{"formula": "α-Al2O3", "sg": "R-3c", "case": "interstitial Fe, charge 0, spin 1, about S6 symmetry, nucleus: Al with 6 O at 1.85 to 1.98 Å, 2.79 Å from the atom with the most spin, mean of 6 alike", "xc": "DD-PBE0 on HSE06 geometries", "remark": "the isotropic part lacks core polarization", "isotropic ²⁷Al HFCC [MHz]": -1.09, "²⁷Al anisotropic hyperfine constant b (A∥ = a + 2b) [MHz]": 0.87}